| Compound | System | Theory | Remark | Result |
|---|---|---|---|---|
| amorphous InGaZnO_x (In/Ga/Zn molar ratio 1/2/1) | In atom (neighbours O at 2.04, 2.06, 2.16, 2.33, 2.33 and 2.37 Å; nearest metal Ga at 3.16 Å), sample 8, generated by quenching, no defect introduced | LAK ΔSCF on r2SCAN geometries | not checked against measurements; a learned potential made the glass | XPS chemical shift ΔE<sub>b</sub> of the In 3d level relative to its mean in the defect-free film 0.08 eV |
| a-SiO<sub>2</sub>/a-InGaZnO<sub>4</sub> stack (model 2) | Si atom (bonded to 3 O at 1.59 Å and 1 H at 1.64 Å; bonded to the added H; 5.7 Å into the amorphous SiO2 from the interface) at an O vacancy with added H (charge +1; 5.7 Å into the amorphous SiO2 from the interface) in a stack | HSE06 hybrid DFT | one small model of the interface | ground-state intrinsic atomic orbital charge q<sub>IAO</sub> of Si 1.80 e |
| perovskite SrZrO<sub>3</sub> with 1 Sc_Zr and 1 Ta_Zr substitutions in 8 formula units | most favorable arrangement found, cell and ions relaxed, space group P-1, referred to pseudo-cubic axes a ≤ b ≤ c | r2SCAN+rVV10 | not checked against measurements | lattice parameter a 4.079 Å; unit-cell dimension b 4.082 Å; c-axis length 4.084 Å; volume per formula unit 67.99 Å³; average inter-octahedral bond angle at the shared anions 156.9 degrees; largest cell-angle deviation Δθ<sub>max</sub> from 90° 0.3 degrees |
| protolytic elimination of HI from MoI<sub>4</sub> + H<sub>2</sub>O<sub>2</sub> to form Mo(OOH)I<sub>3</sub> in the gas phase | - | r2SCAN-D4//ωB97X-D3(BJ) | the same calculation in ωB97M-V missed its lab check on activation energies | TS enthalpy relative to isolated reactants (triplet surface, T = 298 K) 15.8 kJ mol⁻¹ |